## rhombohedral AuCu3O2(0001) surface [R-3m], 8.7 Å slab
WC results
VBM depth below vacuum: 5.5 eV

## SiGe [Pmma], (001) surface, 5.6 Å film, hydrogen-capped
vdW-DF2 results
VBM depth below vacuum: 5.6 eV